Calculated properties

| compound | symmetry | system | functional | remark | electron affinity (EA) [eV] | measured |
|---|---|---|---|---|---|---|
| scotlandite (PbSO$_{3}$) | - | (010) surface, thickness t = 10.6 Å | DFT (PBEsol) | - | 3.1 | - |
| HgZnSSe(11$\bar{2}$0) | P3m1, No. 156 | thickness t = 4.0 Å | HSEsol | - | 3.5 | - |
| Cd$_{3}$SeTe$_{2}$(11$\bar{2}$0) | P3m1, No. 156 | thickness t = 4.5 Å | DFT (PBE) | - | 3.2 | - |
| ordered Si$_{0.5}$Ge$_{0.5}$(10$\bar{1}$0) | R$\bar{3}$m, No. 166 | hydrogen-terminated film, 4.6 Å thick | DFT (PBE) | - | 3.1 | - |
| wurtzite AlN(10$\bar{1}$0) | P6$_{3}$mc, No. 186 | thickness t = 10.8 Å | r2SCAN meta-GGA | - | 2.6 | AlN (P63mc): electron affinity = 1.9 eV |
| Sb2SeTe2 | R3m | sheet, 2 layers | r2SCAN+D3(BJ) | doubtful | 4.1 | - |
| SnPbSTe(11$\bar{2}$0) | R3m, No. 160 | thickness t = 6.6 Å | DFT (PBE) | - | 4.0 | - |
| SbGaSe2Te | Cm | sheet, 1 layer | vdW-DF2 | doubtful | 4.3 | - |